{"compound": "SiCl3F(ads) → SiCl2F(ads) + Cl(ads) on tetragonal MoSi2(110) (Mo/Si termination)", "method": "rev-vdW-DF2", "remark": "the saddle has no imaginary mode on a rigid slab; the barrier may be too low, as DFT didn't follow the whole path", "Si-Cl distance in the transition state (breaking bond) [Å]": 3.65, "net Bader charge on the adsorbate in the transition state [e]": -1.16, "zero-point correction to the forward barrier [eV]": -0.01}
{"compound": "SiH2Cl* dissociation into SiH2* and Cl* on the Si-terminated C49-TiSi2(021) surface (a < c < b)", "method": "rev-vdW-DF2", "Si-Cl distance in the transition state (breaking bond) [Å]": 2.75, "magnitude of the transition state's imaginary frequency (rigid slab) [cm-1]": 45, "net Bader charge on the adsorbate in the transition state [e]": -0.68, "zero-point correction to the forward barrier [eV]": -0.04}
{"compound": "SiH2Cl* dissociation to SiH2* + Cl* at the (0001) surface of ruthenium", "method": "rev-vdW-DF2", "Si-Cl distance in the transition state (breaking bond) [Å]": 2.49, "magnitude of the transition state's imaginary frequency (rigid slab) [cm-1]": 104, "net Bader charge on the adsorbate in the transition state [e]": 0.01, "zero-point correction to the forward barrier [eV]": 0.02}
{"compound": "the reaction SiCl3CH2CHCH2* → SiCl2CH2CHCH2* + Cl* on Si-terminated PtSi(011) (axes b < a < c)", "method": "rev-vdW-DF2", "Si-Cl distance in the transition state (breaking bond) [Å]": 2.63, "magnitude of the transition state's imaginary frequency (rigid slab) [cm-1]": 123, "net Bader charge on the adsorbate in the transition state [e]": -1.52, "zero-point correction to the forward barrier [eV]": -0.04}
{"compound": "dissociation of adsorbed SiCl3 into adsorbed SiCl2 and Cl on Ni/Si-terminated NiSi(010) (b < a < c setting)", "method": "rev-vdW-DF2", "Si-Cl distance in the transition state (breaking bond) [Å]": 2.67, "magnitude of the transition state's imaginary frequency (rigid slab) [cm-1]": 60, "net Bader charge on the adsorbate in the transition state [e]": -0.66, "zero-point correction to the forward barrier [eV]": -0.02}
{"compound": "the reaction SiCl3I* → SiCl2I* + Cl* on Co/Si-terminated CoSi(100)", "method": "rev-vdW-DF2", "remark": "DFT didn't follow the whole path", "Si-Cl distance in the transition state (breaking bond) [Å]": 2.13, "magnitude of the transition state's imaginary frequency (rigid slab) [cm-1]": 83, "net Bader charge on the adsorbate in the transition state [e]": -0.15, "zero-point correction to the forward barrier [eV]": -0.01}
{"compound": "the reaction SiClOC(CH3)(CHC(CH3)(O))* → SiOC(CH3)(CHC(CH3)(O))* + Cl* on Si-terminated IrSi(011) (axes b < a < c)", "method": "rev-vdW-DF2", "Si-Cl distance in the transition state (breaking bond) [Å]": 2.95, "magnitude of the transition state's imaginary frequency (rigid slab) [cm-1]": 54, "net Bader charge on the adsorbate in the transition state [e]": -0.95, "zero-point correction to the forward barrier [eV]": -0.02}
{"compound": "surface decomposition of SiCl4* to SiCl3* + Cl* on the Si termination of TaSi2(10-12)", "method": "rev-vdW-DF2", "Si-Cl distance in the transition state (breaking bond) [Å]": 2.17, "magnitude of the transition state's imaginary frequency (rigid slab) [cm-1]": 91, "net Bader charge on the adsorbate in the transition state [e]": -0.25, "zero-point correction to the forward barrier [eV]": -0.02}
{"compound": "the reaction SiCl2OH* → SiClOH* + Cl* on Si-terminated Mo3Si(110)", "method": "rev-vdW-DF2", "Si-Cl distance in the transition state (breaking bond) [Å]": 2.63, "magnitude of the transition state's imaginary frequency (rigid slab) [cm-1]": 110, "net Bader charge on the adsorbate in the transition state [e]": -0.69, "zero-point correction to the forward barrier [eV]": 0.00}
{"compound": "elementary step SiClCH3* → SiCH3* + Cl* on the Ru/Si-terminated (110) surface of RuSi in the CsCl structure type", "method": "rev-vdW-DF2", "Si-Cl distance in the transition state (breaking bond) [Å]": 2.63, "magnitude of the transition state's imaginary frequency (rigid slab) [cm-1]": 55, "net Bader charge on the adsorbate in the transition state [e]": 0.10, "zero-point correction to the forward barrier [eV]": -0.02}
{"compound": "SiClN(C(CH3)(NCH(CH3)2))(CH(CH3)2)* dissociation to Cl* + SiN(C(CH3)(NCH(CH3)2))(CH(CH3)2)* over the nickel-terminated (100) facet of δ-Ni2Si (lattice constants b < a < c)", "method": "rev-vdW-DF2", "Si-Cl distance in the transition state (breaking bond) [Å]": 2.46, "magnitude of the transition state's imaginary frequency (rigid slab) [cm-1]": 32, "net Bader charge on the adsorbate in the transition state [e]": 0.23, "zero-point correction to the forward barrier [eV]": -0.01}
{"compound": "SiCl* + H* → HCl* + Si* on an Si-terminated NbSi2(10-12) slab", "method": "rev-vdW-DF2", "Si-Cl distance in the transition state (breaking bond) [Å]": 2.76, "Cl-H distance in the transition state (forming bond) [Å]": 1.40, "magnitude of the transition state's imaginary frequency (rigid slab) [cm-1]": 80, "net Bader charge on the adsorbate in the transition state [e]": -0.25, "zero-point correction to the forward barrier [eV]": -0.05}
{"compound": "SiClF2(a) → SiF2(a) + Cl(a) on the Si-terminated (112) face of the tetragonal polymorph of WSi2", "method": "rev-vdW-DF2", "remark": "the saddle has no imaginary mode on a rigid slab; the surface itself rearranges", "Si-Cl distance in the transition state (breaking bond) [Å]": 2.74, "net Bader charge on the adsorbate in the transition state [e]": -0.71, "zero-point correction to the forward barrier [eV]": -0.02}